Calculated properties

Task: estimate the r2SCAN result for defect chalcopyrite zinc gallium selenide.
Answer: shear elastic modulus 28 GPa and elastic modulus (E) 69 GPa